Calculations on Si migration by the vacancy mechanism in Re in P63/mmc (on Re's site, paired with a vacancy of Re) with RPBE on r2SCAN geometries (remark: the same calculation in r2SCAN missed its lab check on differences between solutes) yield an activation energy of diffusion with equilibrium vacancies of 4.29 eV and an activation energy of diffusion at a fixed vacancy concentration of 1.16 eV.
With r²SCAN, we obtain for vacancy-mediated cobalt diffusion in W in Im3̄m (substituting for W, as a complex with a vacant W site) (remark: this method missed its lab check on differences between solutes) an activation energy of diffusion with equilibrium vacancies of 5.30 eV and an activation energy of diffusion at a fixed vacancy concentration of 1.69 eV.
Calculations on vacancy-mediated titanium diffusion in NiSi (nickel silicide) in Pnma (Ni-site species + V_Ni pair, cell setting b < a < c, chemical-potential range cut off by elemental precipitation or spontaneous vacancies, stability against other compounds not imposed) with r²SCAN (remark: this method missed its lab check; an upper bound; diffusion in real samples may be far faster) yield an activation energy of diffusion with equilibrium vacancies (Ni-rich) of 3.95 eV and an activation energy of diffusion with equilibrium vacancies (Si-rich) of 3.00 eV.
With RPBE on r2SCAN geometries, we obtain for vacancy-mediated gold diffusion in TiSi₂ (titanium silicide) in Fddd (substitutional on the Si site, paired with a Si vacancy, a < b < c setting, chemical potentials limited by the elemental phases or spontaneous vacancy formation, competing compounds neglected) (remark: the same calculation in r2SCAN missed its lab check; diffusion in real samples may be far faster) an activation energy of diffusion with equilibrium vacancies (Ti-rich) of 1.97 eV and an activation energy of diffusion with equilibrium vacancies (Si-rich) of 2.74 eV.